{"formula": "cubic BiPb3Te4", "sg": "Pm-3m", "xc": "r2SCAN", "formation enthalpy [eV per atom]": -0.4}
{"formula": "K2S2O7", "sg": "C2/c", "xc": "r2SCAN", "incompressibility [GPa]": 27}